Simulation summary

Compound	Symmetry	Functional	Result
Ca6ZrS8	Fm-3m	DFT (PBEsol)	bulk modulus 55 GPa
ReMo2S3Se2Te	Cm	HSE06+D3(BJ)	D(E) averaged from about 0.4 eV below to about 0.4 eV above E_F 0.344 states/eV per atom